DFT results

We ran LAK ΔSCF on r²SCAN geometries on a Ga atom (neighbours O at 1.81, 1.89 and 1.90 Å; H at 1.62 Å; nearest metal Ga at 2.98 Å; 1.62 Å from the defect) at an O vacancy holding one H (charge +1; as H on metal; the missing O was bonded to 1 Ga and 3 Zn; nearest metals Ga at 1.8 Å, Zn at 2.3 Å, Zn at 2.4 Å, Zn at 2.5 Å and Zn at 3.6 Å) in non-crystalline Ga-Zn oxide of metal composition Ga:Zn = 1:2 (remark: not checked against measurements; a learned potential made the glass; without the cell's charged background, about 0.2 eV higher per unit of positive charge) and found that its gallium 2p core-level binding energy minus its mean value in the film without defects is 0.37 eV. When a Ga atom (neighbours O at 1.82, 1.84, 1.84 and 1.86 Å; nearest metal Ga at 2.94 Å) in amorphous phase of In-Ga-Zn-O with 1:3:2 cation stoichiometry (defect-free, melt-quenched sample 8) is calculated with LAK ΔSCF on r²SCAN geometries (remark: not checked against measurements; a learned potential made the glass), the gallium 2p core-level binding energy minus its mean value in the film without defects is -0.29 eV. When a Ga_Si-V_C pair in 4H-silicon carbide (4H polytype, charge +1, on the C site with 4 Si at 1.89 Å and the Si site with 4 C at 1.89 to 1.90 Å, atom: Ga with 3 C at 1.97 Å, part of the defect) is calculated with HSE06 ΔSCF on r²SCAN geometries (remark: such values missed their lab check, which had only other elements), the Ga 2p core-level binding energy shift relative to substitutional Ga on the Si site in charge state -1 is 1.45 eV. We ran r²SCAN ΔSCF on a Ga atom (with a share of the trapped electrons; neighbours O at 1.96, 1.98 and 2.01 Å; H at 1.76 Å; nearest metal Ga at 2.43 Å; 1.36 Å from the defect) at an O vacancy holding one H (charge -1; as H on metal; the missing O was bonded to 2 Ga and 1 Zn; nearest metals Ga at 1.4 Å, Ga at 2.1 Å, Zn at 2.6 Å, Ga at 2.9 Å and Ga at 3.1 Å) in amorphous phase of In-Ga-Zn-O with 1:2:1 cation stoichiometry (remark: not checked against measurements; a learned potential made the glass; it may ionize in a larger cell; metals trap two of the electrons, and in HSE06 such forms are almost never as stable as charge +1; without the cell's charged background, about 0.2 eV higher per unit of positive charge) and found that its gallium 2p core-level binding energy minus its mean value in the film without defects is -0.52 eV. When a Ga atom (neighbours O at 1.83, 1.88 and 1.90 Å; H at 1.56 Å; nearest metal Ga at 3.00 Å; 1.56 Å from the defect) at interstitial H (charge -1; as H on metal; nearest metals Ga at 1.6 Å, Ga at 2.7 Å, Zn at 3.0 Å, Zn at 3.0 Å and Ga at 3.1 Å) in non-crystalline Ga-Zn oxide of metal composition Ga:Zn = 2:1 is calculated with LAK ΔSCF on r²SCAN geometries (remark: not checked against measurements; a learned potential made the glass; usually not the lowest form at this charge; without the cell's charged background, about 0.2 eV higher per unit of positive charge), the gallium 2p core-level binding energy minus its mean value in the film without defects is -0.49 eV. We ran r²SCAN ΔSCF on a P_N-V_Ga pair in hexagonal gallium nitride (charge -3, atom: Ga with 3 N at 1.97 to 1.98 Å and 1 P at 2.23 Å, 2.2 Å from the defect) (remark: such values missed their lab check, which had only other elements) and found that its ΔE_B(Ga 2p) relative to the perfect crystal is -1.46 eV, its initial-state contribution to the Ga 2p core-level shift relative to the perfect crystal is -1.20 eV and its ΔE_B(Ga 2p) due to final-state effects (vs. the pristine host) is -0.26 eV. We ran HSE06 ΔSCF on r²SCAN geometries on a Cl_O-Ga_Zr pair in monoclinic zirconia (charge -2, on the O site with 3 Zr at 2.05 to 2.16 Å, atom: Ga with 3 O at 1.89 to 2.24 Å, 1 Cl at 2.54 Å and 1 Zr at 2.87 Å, part of the defect) (remark: such values missed their lab check, which had only other elements) and found that its Ga 2p core-level binding energy shift relative to substitutional Ga on the Zr site in charge state -1 is -1.21 eV. We ran HSE06 ΔSCF on r²SCAN geometries on Se on As's site in zinc-blende GaAs (F-43m) (charge +1, atom: Ga with 3 As at 2.43 Å and 1 Se at 2.56 Å, 2.6 Å from the defect) (remark: such values missed their lab check, which had only other elements; one k-point can split like atoms by about 0.3 eV) and found that its ΔE_B(Ga 2p) relative to the perfect crystal is 0.58 eV. We ran r²SCAN ΔSCF on a Ga atom (with a share of the trapped electrons; neighbours O at 1.89, 1.89 and 1.99 Å; nearest metal Zn at 2.50 Å; 1.43 Å from the defect) at an O vacancy with one H 2.4 Å away (charge -1; as H on metal; the missing O was bonded to 2 Ga and 1 Zn; the metals nearest to the vacant site are Zn at 1.4 Å, Ga at 1.4 Å, Ga at 2.0 Å, Zn at 3.4 Å and Zn at 3.7 Å) in amorphous InGaZnO4 (cooled at 3 K/ps) (remark: not checked against measurements; a learned potential made the glass; it may ionize in a larger cell; metals trap two of the electrons, and in HSE06 such forms are almost never as stable as charge +1; without the cell's charged background, about 0.2 eV higher per unit of positive charge) and found that its gallium 2p core-level binding energy minus its mean value in the film without defects is -0.83 eV. We ran r²SCAN ΔSCF on the nearest metal to an H on metal at an O vacancy holding one H (charge +1) in amorphous phase of In-Ga-Zn-O with 1:4:1 cation stoichiometry (remark: not checked against measurements; a learned potential made the glass; without the cell's charged background, about 0.2 eV higher per unit of positive charge) and found that its average Ga 2p chemical shift at 21 gallium sites from the mean gallium binding energy in the defect-free film is 0.14 eV, its lowest Ga 2p binding energy shift among 21 Ga sites with respect to the Ga average in the defect-free film is -0.48 eV, its highest gallium 2p binding-energy shift among the 21 sites occupied by gallium, with that element's mean in the defect-free film taken as zero is 0.66 eV, its chemical shift of the Ga 2p binding energy with respect to its average in the defect-free film, averaged over the 14 Ga atoms bound to 3 O and 1 H is 0.23 eV and its chemical shift of the Ga 2p binding energy with respect to its average in the defect-free film, averaged over the 7 Ga atoms bound to 4 O and 1 H is -0.04 eV. When Ga on In's site next to Zr on In's site in bixbyite In2O3 (Ia-3) (charge +1, on the In site with 6 O at 2.18 Å and the In site with 6 O at 2.13 to 2.23 Å, atom: Ga with 6 O at 2.02 to 2.11 Å, part of the defect) is calculated with PBEsol ΔSCF on r²SCAN geometries (remark: such values missed their lab check, which had only other elements), the Ga 2p core-level binding energy shift relative to substitutional Ga on the In site in charge state 0 is 0.32 eV. We ran r²SCAN ΔSCF on a Ga atom (neighbours O at 1.79, 1.83, 1.89 and 1.93 Å; nearest metal Zn at 3.16 Å; 2.5 Å from the defect) at interstitial H (charge +1; as a hydroxyl; nearest metals Ga at 2.5 Å, Zn at 2.6 Å, In at 3.0 Å, Zn at 3.0 Å and Zn at 3.1 Å) in amorphous phase of In-Ga-Zn-O with 1:3:6 cation stoichiometry (remark: not checked against measurements; a learned potential made the glass; without the cell's charged background, about 0.2 eV higher per unit of positive charge) and found that its gallium 2p core-level binding energy minus its mean value in the film without defects is 0.44 eV. When a Ga atom (neighbours O at 1.84, 1.85 and 1.86 Å; H at 1.62 Å; nearest metal Zn at 3.01 Å; 1.62 Å from the defect) at an O vacancy holding one H (charge +1; as H on metal; the missing O was bonded to 2 Ga and 1 Zn; nearest metals Ga at 1.7 Å, Zn at 2.0 Å, Ga at 2.9 Å, Zn at 3.1 Å and Ga at 3.4 Å) in non-crystalline Ga-Zn oxide of metal composition Ga:Zn = 1:5 is calculated with HSE06 ΔSCF on r²SCAN geometries (remark: not checked against measurements; a learned potential made the glass; without the cell's charged background, about 0.2 eV higher per unit of positive charge), the gallium 2p core-level binding energy minus its mean value in the film without defects is 0.47 eV. We ran PBEsol ΔSCF on HSE06 geometries on a Ga atom (bonded to 4 N at 1.93 to 1.95 Å; 3.0 Å from the defect's centre; 3.3 Å into the Al0.25Ga0.75N from the interface at the metal face (0001) of Al0.25Ga0.75N) at interstitial H (charge +1; 1.4 Å into the Al0.25Ga0.75N from the interface at the metal face (0001) of Al0.25Ga0.75N) in a stack of slab of Al0.25Ga0.75N with Si3N4-covered polar faces (remark: atoms' shifts narrowly missed their lab check; one small model of the interface) and found that its shift in the gallium 2p core-electron binding energy from its mean inside the pristine Al0.25Ga0.75N is 0.23 eV, its Ga 2p core-level shift in the initial-state approximation, relative to the average for atoms inside the Al0.25Ga0.75N in the absence of the defect is 0.22 eV and its core-hole relaxation part of the Ga 2p chemical shift with respect to the mean line inside the defect-free Al0.25Ga0.75N is 0.01 eV. When a Ga atom (neighbours O at 1.88, 1.88, 1.89 and 1.90 Å; nearest metal Ga at 2.97 Å; 3.92 Å from the defect) at an O vacancy (charge +2; the missing O was bonded to 3 Ga; nearest metals Ga at 1.9 Å, Ga at 1.9 Å, Ga at 2.0 Å, Ga at 3.5 Å and Ga at 3.6 Å) in amorphous In-Ga oxide (In:Ga = 1:5) is calculated with r²SCAN ΔSCF (remark: not checked against measurements; a learned potential made the glass; without the cell's charged background, about 0.2 eV higher per unit of positive charge), the gallium 2p core-level binding energy minus its mean value in the film without defects is 0.62 eV. When a Ga atom (with a share of the trapped electrons; neighbours O at 1.87, 1.91 and 1.95 Å; nearest metal In at 2.63 Å; 1.64 Å from the defect) at an O vacancy with one H 4.0 Å away (charge -1; as H on metal; the missing O was bonded to 2 In and 2 Zn; the metals nearest to the vacant site are Ga at 1.6 Å, In at 1.6 Å, Zn at 2.1 Å, Ga at 3.2 Å and Zn at 3.4 Å) in amorphous phase of In-Ga-Zn-O with 3:1:1 cation stoichiometry is calculated with r²SCAN ΔSCF (remark: not checked against measurements; a learned potential made the glass; it may ionize in a larger cell; metals trap two of the electrons, and in HSE06 such forms are almost never as stable as charge +1; without the cell's charged background, about 0.2 eV higher per unit of positive charge), the gallium 2p core-level binding energy minus its mean value in the film without defects is -0.38 eV. When a Ga atom (with a share of the trapped electrons; neighbours O at 1.88, 1.89 and 1.95 Å; nearest metal Ga at 2.41 Å; 2.83 Å from the defect) at interstitial H (charge -1; as a hydroxyl; nearest metals Ga at 2.4 Å, Ga at 2.6 Å, Ga at 2.8 Å, Ga at 2.8 Å and Ga at 2.9 Å) in amorphous Ga2O3 is calculated with LAK ΔSCF on r²SCAN geometries (remark: not checked against measurements; a learned potential made the glass; metals trap two of the electrons; without the cell's charged background, about 0.2 eV higher per unit of positive charge), the gallium 2p core-level binding energy minus its mean value in the film without defects is -0.32 eV. We ran HSE06 ΔSCF on a Ga atom (bonded to 3 N at 1.90 to 1.92 Å and 1 F at 1.98 Å; bonded to the added F; 1.2 Å into the Al0.25Ga0.75N from the interface at the Ga face (0001) of Al0.25Ga0.75N) at an O vacancy with added F (charge +1; 0.8 Å into the amorphous Al2O3 from the interface at the Ga face (0001) of Al0.25Ga0.75N) in a stack of Al2O3 on Al0.25Ga0.75N(0001) (remark: atoms' shifts narrowly missed their lab check; one small model of the interface; the glass has partly ordered) and found that its shift in the gallium 2p core-electron binding energy from its mean inside the pristine Al0.25Ga0.75N is 1.08 eV. When a Ga atom (neighbours O at 1.83, 1.85 and 1.96 Å; H at 1.59 Å; nearest metal Ga at 2.86 Å; 1.59 Å from the defect) at an O vacancy holding two H (charge +2; as one H on metal and a hydroxyl; the missing O was bonded to 1 In and 2 Ga; nearest metals Ga at 1.8 Å, In at 2.2 Å, Ga at 2.5 Å, Ga at 3.4 Å and Ga at 3.8 Å) in amorphous phase of In-Ga-Zn-O with 2:3:1 cation stoichiometry is calculated with LAK ΔSCF on r²SCAN geometries (remark: not checked against measurements; a learned potential made the glass; without the cell's charged background, about 0.2 eV higher per unit of positive charge), the gallium 2p core-level binding energy minus its mean value in the film without defects is 0.52 eV. When a Ga atom (with a share of the trapped electrons; neighbours O at 1.86, 1.89 and 1.95 Å; nearest metal In at 2.95 Å; 1.62 Å from the defect) at an O vacancy (charge 0; the missing O was bonded to 2 In and 1 Ga; nearest metals Ga at 1.6 Å, In at 2.0 Å, In at 2.3 Å, In at 3.6 Å and In at 3.7 Å) in amorphous In-Ga oxide (In:Ga = 1:1) is calculated with r²SCAN ΔSCF (remark: not checked against measurements; a learned potential made the glass), the gallium 2p core-level binding energy minus its mean value in the film without defects is -0.43 eV. When a Mg_Ga-V_P pair in zinc-blende gallium phosphide (charge -2, atom: Ga with 3 P at 2.43 to 2.52 Å and 1 Mg at 2.87 Å, 2.0 Å from the defect) is calculated with r²SCAN ΔSCF (remark: such values missed their lab check, which had only other elements; one k-point can split like atoms by about 0.3 eV), the ΔE_B(Ga 2p) relative to the perfect crystal is -1.42 eV, the initial-state contribution to the Ga 2p core-level shift relative to the perfect crystal is -1.36 eV and the ΔE_B(Ga 2p) due to final-state effects (vs. the pristine host) is -0.06 eV.